Simulation summary

TaV7 (I4/mmm) (at 4 GPa) was studied in HSE06, where its V/N equals 13.5 Å3/atom. Within HSE06, ScRhGa (Pnma) is found to have a formation enthalpy of -1.04 eV/atom. Within PBEsol, BeZn2SeTe2 (P3m1, #156) is found to have a bulk modulus B of 58 GPa. Within N12, Pb2CdSnTe4 (P2/m, #10) is found to have a formation enthalpy of -0.26 eV/atom. Fe2Co9Pd (P3m1, #156) was studied in MACE-MPA-0 (machine-learned potential), where its formation enthalpy equals 0.06 eV/atom. SrTiV2O8 (P-3m1, #164) (started as P-3m1) was studied in LDA (remark: doubtful: it includes the strain energy of another functional's geometry), where its formation enthalpy equals -3.03 eV/atom. Pd4Au5 (I4/mmm, #139) was studied in EAM (force field), where its single-crystal elastic constant C44 equals 53.15 GPa, its Poisson's ratio ν_H in the Hill approximation equals 0.405, its v_L (polycrystal) equals 3.694 km/s, its isotropic aggregate V_S equals 1.474 km/s and its elastic Debye temperature θ_D equals 197.4 K. Within PBEsol, orthorhombic SrCuO2 is found to have a density of electronic states g(E) within roughly 0.2 eV on either side of the Fermi level of 0.170 states/eV per atom. Within PBEsol, Li2Ta2SeS3 (P3m1, #156) is found to have an electron effective mass of 0.46 m_0. GaAl2B2As5 (R3m, #160) was studied in PET-OMat-S (machine-learned potential), where its single-crystal elastic constant C44 equals 44.35 GPa, its Poisson's ratio ν_H in the Hill approximation equals 0.242, its empirically estimated Vickers hardness equals 7.417 GPa, its v_L (polycrystal) equals 5.745 km/s, its isotropic aggregate V_S equals 3.350 km/s and its elastic Debye temperature θ_D equals 409.4 K. Ca10N4SeS3 (P1, #1) was studied in PBEsol, where its formation enthalpy equals -1.40 eV/atom. HgCd3S3Te (R3m, #160) was studied in r2SCAN, where its formation enthalpy equals -0.59 eV/atom.